Simulation summary

According to r2SCAN ΔSCF on r2SCAN+rVV10 geometries, a C atom (in C16H36MgN4; bonded to H, N and 2 C; one of 4 alike) of reacted bis(N,N'-diisopropylacetamidinato)magnesium (turned into C16H36MgN4 (with H2 from the slab, on O)) on silanol-terminated SiO2 (α-cristobalite, (101) face) with 4.9 single ≡Si–OH sites per nm² (coverage 0.61 × 10¹⁴ cm⁻²) (remark: its lab check passed, but had no case like this; other products may be lower) has a core-level C 1s binding energy (from the vacuum level of the adsorbate-free surface, calibrated to one measured line) of 291.90 eV.